DFT results

Within DFT-r2SCAN, ordered Mg$_{0.4}$Hg$_{0.6}$S (R-3m, No. 166) is found to have a lowest optical phonon at the zone centre (negative if imaginary) of -172.1 cm⁻¹. Li$_2$MgBr$_4$ (Cmmm, No. 65) was studied in PBE0, where its computed band gap equals 6.54 eV. Within vdW-DF3-opt1, CsRbAl2S4 (C2) is found to have a computed smallest direct gap of 3.188 eV. Rb$_3$AuI$_2$ (I4/mmm, No. 139) was studied in MS1, where its mean electron mass equals 0.64 m_e. Within DFT-HSE06, β-gallia (C2/m, No. 12) (-2% uniaxial strain along [010]) is found to have a computed band gap of 4.26 eV. As measured, unstrained Ga2O3 (β, C2/m) has a band gap of 4.6 eV. Within DFT-PBEsol, ordered Mg$_{0.25}$Zn$_{0.75}$O (P-4m2, No. 115) (remark: without LO-TO splitting) is found to have a top optical phonon of 595 cm-1. La$_2$Rh (R-3m, No. 166) was studied in DFT-r2SCAN, where its volume equals 32.2 Å³/atom. Within DFT-PBEsol, SiGeO4 (Cc) (+0.8% biaxial strain in the (001) plane) is found to have a computed band gap of 4.59 eV.